DFT results

| Compound | Symmetry | Functional | Result |
|---|---|---|---|
| Ni5Pd2Pt2 | C2/m | DFT (r2SCAN) | resistivity times mean free path along worst axis 9.53 ×10⁻¹⁶ Ω m²; spin polarisation of current 42 % |
| YAu6In2 | C2/m | DFT (r2SCAN) | resistivity times mean free path along worst axis 19.6 ×10⁻¹⁶ Ω m² |
| Sc6SnSb2Se3 | C2/m | DFT (r2SCAN) | resistivity times mean free path along worst axis 23.6 ×10⁻¹⁶ Ω m² |
| La4IrPd | C2/c | DFT (r2SCAN) | resistivity times mean free path along worst axis 27.8 ×10⁻¹⁶ Ω m² |
| Hf2Co2Sn | Cmmm | DFT (r2SCAN) | resistivity times mean free path along worst axis 42.4 ×10⁻¹⁶ Ω m² |
| Zr2CoCu | P4/mmm | DFT (r2SCAN) | resistivity times mean free path along worst axis 11.9 ×10⁻¹⁶ Ω m²; spin polarisation of current 38 % |
| Pa2AmO6 | P-3m1 | DFT (r2SCAN) | resistivity times mean free path along worst axis 62.6 ×10⁻¹⁶ Ω m² |
| Ca4Pd3Au | P4/mmm | DFT (r2SCAN) | resistivity times mean free path along worst axis 20.6 ×10⁻¹⁶ Ω m² |